{"compound": "HBr adsorbate on a substrate-free MoSe2 monolayer", "system": "intact molecule, surface coverage 0.66 nm^-2", "method": "r2SCAN+rVV10", "deformation energy of the surface [eV]": 0.00, "distortion energy of the adsorbate, E_dist,ads [eV]": 0.00, "adsorbate-slab interaction energy, excluding deformation energies [eV]": -0.18, "non-local van der Waals contribution to the adsorption energy [eV]": -0.11, "adsorption-induced change in zero-point energy [eV]": 0.02, "highest harmonic wavenumber of the adsorbate [cm^-1]": 2456}
{"compound": "a 6-atom Ta cluster on Rh(111)", "system": "lowest form found, unreacted with the surface", "method": "RPBE", "remark": "the same calculation in r2SCAN+rVV10 missed its lab check; a larger cell may hold a lower, longer shape", "cluster binding energy per atom vs. separated adatoms on the surface (positive = bound) [eV]": -0.20, "energy cost of splitting off one atom as an isolated adatom [eV]": -0.03, "excess energy per atom relative to the bulk metal [eV]": 0.41, "energy released per atom on forming the adsorbed cluster from free gas-phase atoms (positive if exothermic) [eV]": 7.06, "E_frag (4 + 2 atoms, fragments adsorbed) [eV]": 0.21, "E_frag (3 + 3 atoms, fragments adsorbed) [eV]": 0.49}